First-principles data

With r²SCAN+rVV10, we obtain for the reaction C7H18NSi* + H2O → SiMe3(NEt2) + OH* at a full inhibitor layer of (diethylamino)trimethylsilane (bound by SiMe3(NEt2) → SiC7H18N* + ½ H2; 2.0 per nm²) on W (110), bare (1.48 nm² supercell) a Bader charge of the reacting C atom at the transition state of -1.26 e, a Bader charge of the reacting N atom at the transition state of -1.45 e, a Bader charge of the reacting O atom at the transition state of -1.26 e and a Bader charge of the reacting H atom at the transition state of 0.61 e.
Calculations on the reaction C6H9* + H2 → BuCCH + H* at a full inhibitor layer of 1-hexyne (bound by BuCCH → C6H9* + ½ H2; 6.1 per nm²) on Cu (111), bare (1.48 nm² supercell) with r²SCAN+rVV10 yield a Bader charge of the reacting C atom at the transition state of -0.13 e.
With r²SCAN+rVV10, we obtain for the reaction HfCpCl3 → C5H4Cl3Hf* + H* (by C-H scission, on the surface's metal atoms; HfCpCl3 = trichloro(cyclopentadienyl)hafnium) on bare TaN(100), cubic phase, distorted (1.54 nm² supercell) (remark: the ideal slab's distortion is peculiar to this cell) a Bader charge of the reacting C atom at the transition state of -0.49 e and a Bader charge of the reacting H atom at the transition state of -0.11 e.
Calculations on the reaction Hf(NMe2)4 → C8H23HfN4* + H* (by C-H scission; Hf(NMe2)4 = tetrakis(dimethylamido)hafnium) at a full inhibitor layer of acetic acid (bound by AcOH → C2H3O2* + ½ H2; 7.2 per nm²) on Pt (111), bare (1.67 nm² supercell) with r²SCAN+rVV10 (remark: an inhibitor lifts off the surface, over an unknown barrier; an unconfirmed saddle; includes a rearrangement of the surface; the inhibitors move aside, over an unknown barrier) yield a Bader charge of the reacting C atom at the transition state of 0.47 e and a Bader charge of the reacting H atom at the transition state of 0.03 e.
With r²SCAN+rVV10, we obtain for the reaction [C2H5S]* + Mo(CO)6 → [C2H5S]Mo(CO)5* + CO at a full inhibitor layer of diethyl sulfide (bound by Et2S → C2H5S* + C2H5*; 2.2 per nm²) on bare TiN(100) (1.78 nm² cell) (remark: an unconfirmed saddle) a Bader charge of the reacting C atom at the transition state of 1.04 e.
Calculations on the reaction Ru(tmm)(CO)3 → Ru(tmm)(CO)2* + CO* (Ru(tmm)(CO)3 = tricarbonyl(trimethylenemethane)ruthenium) at a full inhibitor layer of (3-aminopropyl)triethoxysilane (bound by APTES → SiC9H22NO3* + ½ H2; 1.3 per nm²) on Ru (0001), bare (1.57 nm² supercell) with r²SCAN+rVV10 (remark: the inhibitors move aside, over an unknown barrier) yield a Bader charge of the reacting C atom at the transition state of 0.69 e.
With r²SCAN+rVV10, we obtain for the reaction C4H7O* + H2 → C4H8O + H* at a full inhibitor layer of butanoic acid (bound by nPrCOOH → C4H7O* + O* + ½ H2; 3.9 per nm²) on Mo (110), bare (1.54 nm² supercell) (remark: the top comes before the co-reactant splits) a Bader charge of the reacting C atom at the transition state of 0.04 e and a Bader charge of the reacting O atom at the transition state of -1.11 e.
Calculations on the reaction Ru(tmm)(CO)3 → C7H5O3Ru* + H* (by C-H scission; Ru(tmm)(CO)3 = tricarbonyl(trimethylenemethane)ruthenium) on bare Rh(111) (0.99 nm² cell) with r²SCAN+rVV10 (remark: other bonds change too; r2SCAN+rVV10's magnetism here may be an artefact) yield a Bader charge of the reacting C atom at the transition state of -0.22 e and a Bader charge of the reacting H atom at the transition state of 0.01 e.
With r²SCAN+rVV10, we obtain for the reaction Ru(dmbd)(CO)3 → C9H9O3Ru* + H* (by C-H scission; Ru(dmbd)(CO)3 = tricarbonyl(2,3-dimethylbutadiene)ruthenium) on clean tungsten-terminated WC(0001) (0.88 nm² supercell) (remark: crowded by its periodic images) a Bader charge of the reacting C atom at the transition state of -0.66 e and a Bader charge of the reacting H atom at the transition state of -0.17 e.